Q: What does DFT (LDA) give for the AsS₂Sc₃(10-10) surface in P-3m1 (9.6 Å film) (remark: doubtful: it includes the strain energy of another functional's geometry)?
A: The surface energy is 1.55 J/m2.

Task: estimate the rVV10 result for a sheet of CaMgSbI in R-3m (1 layer).
Answer: calculated band gap 1.52 eV

Task: estimate the BLYP result for the (110) surface plane of TiW₂Mn intermetallic in F-43m (10.8 Å film).
Answer: work function 3.91 eV

Q: What does DFT-PBEsol give for the (001) surface of Cd4HgO5 in I4/m (4.7 Å film)?
A: The surface energy is 0.65 J/m2.

Task: estimate the DFT (r2SCAN) result for the (100) surface plane of lutetium copper cobalt phosphide (LuCuCoP₂) in I-4m2 (5.6 Å film).
Answer: mean distance to the nearest neighbour 2.343 Å, distance between the film's outermost nuclei 4.137 Å and shortest distance between two atoms 2.171 Å

Q: What does hybrid DFT (HSE06) give for Cu substituting for Cd (site 5 of 7) in Cd₇Se₆Te in R3m (1 in 21) (remark: doubtful: the cell isn't fully relaxed)?
A: The substitution energy is 1.95 eV.

Task: estimate the hybrid DFT (HSE06) result for the (100) surface of MgCdZnTe3 in Imm2 (8.9 Å film).
Answer: mean distance to the nearest neighbour 2.699 Å, distance between the film's outermost nuclei 7.303 Å and shortest distance between two atoms 2.613 Å

Task: estimate the r2SCAN+D3(BJ)-ATM result for the (11-20) surface plane of scandium oxide (ScO) in R-3m (8.2 Å film).
Answer: surface energy 1.39 J/m2

Q: What does r2SCAN+rVV10 give for Se substituting for I (3-fold site) in SrIn2I4 in C2/m (1 in 20)?
A: The lattice constant a is 15.32 Å, the lattice constant b is 4.687 Å, the lattice constant c is 10.50 Å, the mean distance from the doped site to its 3 nearest neighbours is 2.806 Å and the change in volume per atom is -1.546 %.

Q: What does DFT-PBEsol give for the (100) surface of Zr5GaSn2 in I4/mcm (11.1 Å film)?
A: The work function is 4.11 eV.

Task: estimate the hybrid DFT (HSE06) result for a neutral vacant O site (site 9 of 10) in In₂O₅Si in P-1 (32-atom cell).
Answer: mean outward shift of the defect site's first shell of neighbours -0.060 Å and largest shift of a host atom 0.590 Å

Task: estimate the DFT (r2SCAN) result for a neutral vacant Zr site in scandium silver zirconium selenide (ScAgZrSe₄) in Imma (28-atom cell, from the pure elements).
Answer: formation energy 7.66 eV